When Y3TiCo8 (space group R3m) is calculated with OFR2 (remark: doubtful: the average over energy may be far from the value at the Fermi level itself, and can even change the other way), the density of states within about 0.4 eV of the Fermi level is 1.041 states/eV per atom.

We ran HSE06 on BaSrZrTaO6 (space group P4/nmm) (shear strain of +1.5% between the [001] and [110] directions) and found that its density of states within about 0.4 eV of the Fermi level is 0.173 states/eV per atom, its energy relative to the unstrained cell is 0.718 meV/atom and its shear stress is 1.079 GPa.

When SnGe12Pb3 (space group Pm) is calculated with r2SCAN, the density of states within about 0.4 eV of the Fermi level is 0.086 states/eV per atom.

We ran PBEsol on MnRu4Pb3 (space group I4/mmm) ((001) in-plane biaxial strain of +1.6%) and found that its density of states within about 0.4 eV of the Fermi level is 0.670 states/eV per atom, its largest spin moment on one atom is 3.504 μB, its energy relative to the unstrained cell is 6.949 meV/atom and its mean in-plane stress, positive in tension is 4.199 GPa.